First-principles data

Calculations on a Zr atom occupying an Y lattice site (15-fold site) in Y3Pd2Si3 (space group P2_1/m, no. 11) (substitution level 1/12) with PBEsol yield an electronic DOS in a window of about ±0.4 eV centered on the Fermi energy of 0.532 states/eV per atom.
Calculations on AuSb (space group Fm-3m) with AM05 yield an electronic DOS in a window of about ±0.4 eV centered on the Fermi energy of 0.486 states/eV per atom.
With HSE03, we obtain for a neutral Ti interstitial in Ti6FeIn2 (space group P-62m, no. 189) (periodic cell with 27 atoms) an electronic DOS in a window of about ±0.4 eV centered on the Fermi energy of 0.814 states/eV per atom.
Calculations on a neutral In vacancy (14-fold site) in Mg2Pd4In3 (space group P-3m1) (36-atom cell) with HSE06 yield an electronic DOS in a window of about ±0.4 eV centered on the Fermi energy of 0.304 states/eV per atom.
With EV93, we obtain for CsYbCoS3 (space group Cmcm, no. 63) (remark: 4f moments left out) an electronic DOS in a window of about ±0.4 eV centered on the Fermi energy of 0.573 states/eV per atom, a spin polarization near the Fermi level of -5.12 % and a largest single-site spin moment (m_max) of 0.877 μB.
With r2SCAN+D3(BJ)-ATM, we obtain for a neutral vanadium vacancy (site 1 of 2) in vanadium(IV) selenide (space group P6_3/mmc, no. 194) (periodic cell with 36 atoms) an electronic DOS in a window of about ±0.4 eV centered on the Fermi energy of 0.453 states/eV per atom, a spin polarization near the Fermi level of 23.77 %, a total spin moment per cell of 9.051 μB and a largest single-site spin moment (m_max) of 1.243 μB.
Calculations on a neutral Cu vacancy (site 2 of 3) in AgCu2 (space group C2/m, no. 12) (periodic cell with 36 atoms) with HSE12s yield an electronic DOS in a window of about ±0.4 eV centered on the Fermi energy of 0.234 states/eV per atom.
With r2SCAN, we obtain for a neutral Mg-on-Pt antisite (site 1 of 4) in Mg2ZrPt9 (space group P4/mmm, no. 123) (periodic cell with 24 atoms) an electronic DOS in a window of about ±0.4 eV centered on the Fermi energy of 0.577 states/eV per atom.
With PBEsol, we obtain for a neutral Mg vacancy in MgLaZnIn2 (space group I-4m2, no. 119) (periodic cell with 25 atoms) an electronic DOS in a window of about ±0.4 eV centered on the Fermi energy of 0.467 states/eV per atom.
With r2SCAN, we obtain for a Pb atom occupying a Ga lattice site (next to 12 Ga) in HfGa7 (space group Fm-3m, no. 225) (substitution level 1/28) an electronic DOS in a window of about ±0.4 eV centered on the Fermi energy of 0.445 states/eV per atom.
With r2SCAN+rVV10, we obtain for Pt2NiCu5 (space group Pbam, no. 55) an electronic DOS in a window of about ±0.4 eV centered on the Fermi energy of 0.691 states/eV per atom.
With PBEsol, we obtain for full-Heusler HfNi2Sn an electronic DOS in a window of about ±0.4 eV centered on the Fermi energy of 0.559 states/eV per atom.
With PBEsol, we obtain for a Zn atom occupying a Ni lattice site (site 2 of 3) in Sr2Ni4Ga3Sn (space group C222, no. 21) (substitution level 1/12) an electronic DOS in a window of about ±0.4 eV centered on the Fermi energy of 0.593 states/eV per atom.
Calculations on a Ru atom occupying a Rh lattice site (next to 8 Pt and 4 Rh) in Rh3Pt4Pd (space group C2/m, no. 12) (substitution level 1/12) with PBEsol yield an electronic DOS in a window of about ±0.4 eV centered on the Fermi energy of 1.540 states/eV per atom.
With HSE03, we obtain for Ag9ZnIn2 (space group P4/mmm, no. 123) an electronic DOS in a window of about ±0.4 eV centered on the Fermi energy of 0.266 states/eV per atom.
With PBEsol, we obtain for a Cr atom occupying a Ge lattice site in A15 V3Ge (space group Pm-3n, no. 223) (substitution level 1/8) an electronic DOS in a window of about ±0.4 eV centered on the Fermi energy of 1.165 states/eV per atom.
Calculations on a Co atom occupying an Ir lattice site in LaIrAl2 (space group R3m, no. 160) (substitution level 1/16) with r2SCAN+rVV10 yield an electronic DOS in a window of about ±0.4 eV centered on the Fermi energy of 0.641 states/eV per atom.
With PBEsol, we obtain for a neutral interstitial H atom in MgZr2Mo (space group P4/mmm, no. 123) (periodic cell with 32 atoms) an electronic DOS in a window of about ±0.4 eV centered on the Fermi energy of 0.875 states/eV per atom.
With HSE06, we obtain for BaPt2P (space group Fddd, no. 70) an electronic DOS in a window of about ±0.4 eV centered on the Fermi energy of 0.266 states/eV per atom.
Calculations on ScRu2Ge2 (space group I4/mmm, no. 139) with r2SCAN yield an electronic DOS in a window of about ±0.4 eV centered on the Fermi energy of 0.516 states/eV per atom.
With optB88-vdW, we obtain for Mn5Si3-type Y5Si3 an electronic DOS in a window of about ±0.4 eV centered on the Fermi energy of 0.668 states/eV per atom.
With r2SCAN+SOC, we obtain for SnGe2 (space group I-4m2) an electronic DOS in a window of about ±0.4 eV centered on the Fermi energy of 0.048 states/eV per atom.
With r2SCAN, we obtain for TiFe7 (space group Im-3m, no. 229) (remark: doubtful) an electronic DOS in a window of about ±0.4 eV centered on the Fermi energy of 0.727 states/eV per atom, a spin polarization near the Fermi level of -52.40 % and a largest single-site spin moment (m_max) of 2.653 μB.
Calculations on a neutral Zr vacancy in Zr2MoCu (space group Fm-3m, no. 225) (periodic cell with 32 atoms) with vdW-DF3-opt2 yield an electronic DOS in a window of about ±0.4 eV centered on the Fermi energy of 0.762 states/eV per atom.